A (100)-oriented surface of Y₂NiRu (space group P4/mmm) (terminated by a half-occupied layer of Y over NiRu) was studied in r2SCAN, where its vertical relaxation of surface yttrium (negative towards the centre of the slab) equals -0.23 Å. Within r2SCAN+rVV10, the (10-1) surface of PbSe3 (space group P21/m) (ending in Se over Se and Pb) is found to have a vertical relaxation of surface selenium (negative towards the centre of the slab) of 0.02 Å. Within r2SCAN, a (101̄1)-oriented surface of MgPdF₆ (space group R3̄) (terminated by a half-occupied layer of Mg over F) is found to have a vertical relaxation of surface magnesium (negative towards the centre of the slab) of -1.53 Å. Within r2SCAN, a (111)-oriented surface of YbB₆ (space group Pm3̄m) (terminated by 3 B over Yb) is found to have a vertical relaxation of surface boron (negative towards the centre of the slab) of -0.16 Å. Within r2SCAN, the (011) surface of TaSn2 (space group Fddd) (ending in Sn over Ta) is found to have a vertical relaxation of surface tin (negative towards the centre of the slab) of -0.07 Å. Within r2SCAN, a (110)-oriented surface of Ba₂ZrTaO₆ (space group Fm3̄m) (terminated by a half-occupied layer of O over Ba₂ZrTaO₂) is found to have a vertical relaxation of surface oxygen (negative towards the centre of the slab) of -0.25 Å. Within r2SCAN, a (110)-oriented surface of VRh (space group Cmmm) (terminated by V over Rh) is found to have a vertical relaxation of surface vanadium (negative towards the centre of the slab) of -0.05 Å. A (010)-oriented surface of Y₂MoO₆ (space group C2/c) (terminated by 2 O over 2 O, 2 O and Y) was studied in r2SCAN, where its vertical relaxation of surface oxygen (negative towards the centre of the slab) equals -0.17 Å.